Calculated properties

| Compound | Case | Method | Shortest bond from adsorbate Rh to surface Rh [Å] | Nearest-neighbour H_ads–Rh_surf distance [Å] | Internal Rh-O bond length of the adsorbate [Å] |
|---|---|---|---|---|---|
| Rh(acac)(cod) adsorbed on Rh(211) | acac: acetylacetonate, cod: 1,5-cyclooctadiene | rev-vdW-DF2 | 2.64 | 1.96 | 2.27 |